Simulation summary

Compound, Symmetry, System, Method, Remark, Result
a free-standing (001) film of 12 cation layers cut from polar orthorhombic (Pca21) ZrO2, -, "polar axis c, bare, faces named by its polarization as cut", r2SCAN on r2SCAN+rVV10 geometries, "not checked against measurements; the film left that phase as it relaxed, and what it became depends on the search", "excess energy per surface area (mean of both faces, relative to the crystal) 1.733 J/m²; energy relative to the bulk monoclinic (P21/c) phase 290.6 meV per cation; vacuum level at the polarization's positive face minus that at its negative face -0.01 eV"
TiN, No. 225, Pd-for-Ti substitution, RPBE on r2SCAN geometries, not checked against measurements, solution energy (against bulk Pd and bulk Ti) 5.81 eV